DFT results

Calculations on Pt substituting for Pd in VPd3 (space group Pm-3m) (1 in 24) with DFT-r2SCAN (remark: doubtful) yield a total spin magnetic moment of the cell of 10.83 μ_B. With LAK, we obtain for monoclinic Rb4CaCdSn2 (space group C2/m, monoclinic) (remark: doubtful: it includes the strain energy of another functional's geometry) an E_f of -0.2 eV atom⁻¹. With SevenNet-l3i5+D3(BJ) (machine-learned potential), we obtain for Cr9Li2Si16 (space group P1) (far pair) a binding energy E_b of the defect pair (negative for attraction) of 0.271 eV. With PET-OMAD-S (machine-learned potential), we obtain for a Nb dopant on a Ta site (NbTa) in tetragonal Ti3TaRu2 (space group P4/mmm, tetragonal) (substitution level 1/4) an energy of substitution of 0.0 eV. Calculations on a neutral Al-on-Ag antisite (AlAg) (site 3 of 4) in monoclinic Ag8Al3 (space group C2/m, monoclinic) (33 atoms/cell) with DFT-r2SCAN yield an average outward breathing displacement of the defect's nearest neighbours of -0.018 angstrom and a max. displacement of host atoms of 0.144 angstrom. With DFT-r2SCAN, we obtain for a Sb dopant on a Sn site (SbSn) in tetragonal La4SnSe3 (space group I4/mmm, tetragonal) (substitution level 1/4) a unit-cell edge length a of 6.247 angstrom, a c of 12.48 angstrom, an average distance from the impurity site to the 6 nearest atoms of 3.152 angstrom and a lattice volume change on a per-atom basis of -0.113 %. Calculations on tetragonal Ni7GaAs2 (space group I4/mmm, tetragonal) with DFT-r2SCAN yield an E_f of -0.3 eV atom⁻¹. With vdW-DF2, we obtain for a Pd dopant on a Ni site (PdNi) (site 1 of 2) in monoclinic Hf2ZrNi2Si3 (space group C2/m, monoclinic) (substitution level 1/12) (remark: doubtful: it includes the strain energy of another functional's geometry) an energy of substitution of 0.3 eV.